According to GGA-PBE, tetragonal PbSrHf2O6 (space group P4mm) (remark: doubtful) has an energy of formation of -3.0 eV per atom. At the PET-OMat-S (machine-learned potential) level, tetragonal SnHgS2 (space group P-4m2) shows an energy of formation of -0.1 eV per atom. At the GGA-PBE level, monoclinic Hf2Ti5N7 (space group C2/m) (C2/m order with 52% unlike pairs) shows an energy of formation of -1.8 eV per atom. According to r²SCAN, rhombohedral HfNb3O8 (space group R-3m) (remark: doubtful: it includes the strain energy of another functional's geometry) has an energy of formation of -2.8 eV per atom. At the PET-OMat-S (machine-learned potential) level, monoclinic Ni2TeCS2 (space group P21) shows an energy of formation of 0.2 eV per atom. At the MACE-MPA-0 (machine-learned potential) level, GeGaSbS4 (space group R3m) (remark: doubtful: it includes the strain energy of another functional's geometry) shows an energy of formation of -0.3 eV per atom. According to r²SCAN, rhombohedral TiPd (space group R-3m) has an energy of formation of -0.4 eV per atom. At the rev-vdW-DF2 level, monoclinic AlB2N3 (space group C2/m) shows an energy of formation of -1.0 eV per atom. At the r²SCAN level, monoclinic NbWMo2S8 (space group Cm) (remark: doubtful: it includes the strain energy of another functional's geometry) shows an energy of formation of -1.0 eV per atom. According to GGA-PBE, CsRbSnI6 (space group F-43m) has an energy of formation of -1.0 eV per atom. According to MACE-MPA-0 (machine-learned potential), trigonal InBNSb (space group P3m1) has an energy of formation of 0.1 eV per atom. At the GGA-PBE level, tetragonal In2CN (space group P4/mmm) shows an energy of formation of 0.9 eV per atom. At the GGA-PBE level, monoclinic RhCu3Al8 (space group C2) shows an energy of formation of -0.3 eV per atom. At the LDA level, rhombohedral Pb5C4Ge (space group R3m) shows an energy of formation of 1.4 eV per atom. At the LDA level, TiNbNi4 (space group F-43m) (remark: doubtful: it includes the strain energy of another functional's geometry) shows an energy of formation of -0.3 eV per atom. According to GGA-PBE, cubic perovskite yttrium monoaluminate (space group Pm-3m) has an energy of formation of -3.2 eV per atom. Measurements on YAlO3 (perovskite, Pnma) find a formation enthalpy of -3.7589 eV/atom (298 K).